Simulation summary

Q: What does BLYP give for ZnSi in Pnma (remark: doubtful: it includes the strain energy of another functional's geometry)?
A: The E_form is 0.36 eV/atom.

Q: What does r2SCAN give for ScPdAs in F-43m?
A: The E_form is -1.15 eV/atom.

Q: What does BEEF-vdW give for Y2Zn2NiPtGe4 in C222?
A: The E_form is -0.56 eV/atom.

Task: estimate the HSE06 result for Au2NiGa in P4/mmm.
Answer: E_form -0.10 eV/atom